Computed values

1. free-standing (101)-oriented anatase TiO2 film (I41/amd, 3 cation layers thick), bare surfaces: one-shot HSE06 on r2SCAN+rVV10 orbitals and geometries (remark: not checked against measurements; these methods wrongly put other TiO2 phases below rutile) energy above the bulk P42/mnm rutile phase 132.7 meV per cation, energy of the parent bulk crystal relative to bulk rutile (P42/mnm) -90.5 meV per cation
2. the gas-phase protolysis ScBr3 + HCOOH → Sc(HCOO)Br2 + HBr: PBE0-D3(BJ)//ωB97X-D3(BJ) (remark: the same calculation in ωB97M-V missed its lab check on activation energies; the saddle lies below the separated products) enthalpic barrier at 298 K from infinitely separated reactants along the singlet reaction path -63.3 kJ/mol
3. isolated neutral P–Os atom pair, lowest electronic state found, relative to the separated-atom limit: scalar-relativistic MP2 (remark: not checked against measurements) E_int at R = 0.25 Å 10557.0 eV, E_int at R = 0.6 Å 879.6 eV, E_int at R = 0.7 Å 518.9 eV, E_int at R = 0.8 Å 317.2 eV
4. P21/c monoclinic phase of Hf0.5Zr0.5O2 with Sn dopants occupying 18.8% of cation sites, 0 GPa, Hf13Zr13Sn6O64 quasirandom supercell, single configuration: DFT-PBEsol (remark: not checked against measurements) short lattice constant of the pseudocubic cell 5.120 Å, intermediate edge length of the pseudocubic cell 5.164 Å, largest pseudocubic lattice parameter 5.322 Å
5. oxygen vacancy (V_O) close to the interface between amorphous SiO2 and amorphous InGaZnO4 (model 2), 1.8 Å into the amorphous SiO2 from interface 1, total charge 0, reaction: Si-Si + H2 → Si-H + H-Si: DFT (r2SCAN) (remark: one path at one site in one model; only H's modes are counted; not checked against measurements) forward-barrier shift from zero-point motion with hydrogen 0.001 eV, ZPE correction to the forward barrier (D) 0.001 eV, ΔE_ZPE,rev (H) -0.121 eV, ZPVE correction to the reverse reaction barrier with D -0.085 eV, ΔE_ZPE (reaction, H) 0.122 eV, change in reaction energy due to zero-point energy, deuterated 0.086 eV
6. HfO2(-111) (monoclinic, initially bare) after O → S substitution at 5.3 nm⁻², reaction O(surface) + H2S(g) → S(surface) + H2O(g), 1.31 nm^2 surface supercell: HSE06//r2SCAN+rVV10 (remark: not checked against measurements) average reaction energy from zero to this coverage 0.10 eV, average reaction energy from 3.1 per nm² to this coverage 0.50 eV
7. aqueous ligand exchange [Sc(H2O)7]³⁺ + SO4²⁻ → [Sc(SO4)(H2O)5]⁺ + 2 H2O, ligand, in any protonation state: sulfate: r2SCAN-D4/SMD//B3LYP-D4 with no outer waters (remark: the same calculation in ωB97M-V/SMD missed its lab check; the method's mean absolute error on like measurements is 8.8 log units) decadic logarithm of the complexation constant at 25 °C 19.7
8. splitting of SiF2CH3* into CH3* and SiF2* on the NiSi2(111) surface with silicon as the outermost layer: rev-vdW-DF2 (remark: not checked against measurements) energy change of the surface reaction, each species adsorbed on its own 0.24 eV
9. sinoite (Si2N2O), Cu_{Si} defect, charge -1, spin 1, about C1 symmetry, nucleus: Cu with 1 O at 1.82 Å and 3 N at 1.87 to 1.91 Å, part of the defect and with the most spin: DD-PBE0 on HSE06 geometries (remark: transition-metal guests' couplings missed their lab check; much of the isotropic part may be the PAW potential's error; the orbital term is left out, and may be large) ⁶³Cu isotropic hyperfine constant -233 MHz
10. the hcp Ru(0001) / C54 TiSi2(001) junction, listed from the bottom up, matched at 3:1 surface cells, strained by up to 1%, close-packed rows parallel, with a the shortest axis and c the longest: RPBE (remark: the same calculation in r2SCAN missed its lab check; an idealized interface) work of adhesion between bottom Ru and top TiSi2 4.26 J m-2
11. a-GaZnO (Ga:Zn = 1:2), Ga atom (bonded to 4 O; 2.28 Å from the defect) at interstitial H (charge -1; as a hydroxyl; nearest metals Ga at 2.3 Å, Ga at 2.5 Å, Ga at 2.6 Å, Zn at 3.1 Å and Zn at 3.1 Å): LAK on r2SCAN geometries (remark: such values missed their lab check; a learned potential made the glass; metals trap two of the electrons, and in HSE06 such forms are almost never as stable as charge +1) ⁷¹Ga quadrupole coupling constant (C_Q) -13.8 MHz
12. atomic P on the Al-terminated θ-CuAl2(001) surface, 1.4 × 10¹⁴ P atoms/cm², lowest-energy position: rev-vdW-DF2 (remark: this method missed its lab check on pure metals) binding energy of P to the surface with respect to gaseous PH3 minus 3/2 H2 (negative when exothermic) -1.44 eV
13. adsorbate-free, TiO2-terminated (001) slab of tetragonal SrTiO3, etch step CF4(g) → CF2 (on 1 O) + 2 F (each on 1 Ti) (CF4 breaking its C-F bond), 1.21 nm^2 surface supercell: transition-state theory on r2SCAN+rVV10 (remark: not checked against measurements) log10 r (r in s⁻¹ per free site) from the gas phase at 1 Torr, 25 °C -27.0, log10 r (r in s⁻¹ per free site) from the gas phase at 1 Torr, 250 °C -14.7, log10 r (r in s⁻¹ per free site) from the gas phase at 1 Torr, 600 °C -7.9, log10 of the rate constant (s⁻¹) from the adsorbed state at 25 °C -21.9, log10 of the rate constant (s⁻¹) from the adsorbed state at 250 °C -7.5, log10 of the rate constant (s⁻¹) from the adsorbed state at 600 °C 0.2
14. H interstitial (H_i) near the interface, nitrided SiO2 on 4H-SiC polar faces, 4.9 Å into the 4H-SiC from interface 1, the Si face, (0001), of 4H-SiC against nitrided SiO2, bonded to 1 C + 1 Si at charge +1, bonded to 2 Si at charge -1: hybrid DFT (HSE06) (remark: one site in one model; its depth differs with its charge; this method missed its lab check; includes rebonding) ΔQ = (Σ mi ΔR_i²)^½ between charge states +1 and -1 4.3 amu^½ Å
15. a-InGaZnO4 (cooling rate 270 K/ps), In atom (bonded to 5 O; to 6 O without the defect; 2.37 Å from the defect) at an O vacancy (charge +2; the missing O was bonded to 1 In, 1 Ga and 2 Zn; nearest metals In at 2.4 Å, Zn at 2.4 Å, Ga at 2.6 Å, Zn at 3.0 Å and Zn at 3.2 Å): LAK on r2SCAN geometries (remark: such values missed their lab check, which had only other elements; a learned potential made the glass) indium-115 quadrupolar coupling C_Q 319 MHz
16. polar orthorhombic (Pca21) Hf0.5Zr0.5O2 with Gd on 12.5% of the cation sites and Ta on 12.5% of the cation sites, 0 GPa, Hf12Zr12Gd4Ta4O64 quasirandom supercell, single configuration: DFT-PBEsol (remark: not checked against measurements; 4f levels left out) theoretical bandgap (counting any defect levels) 3.57 eV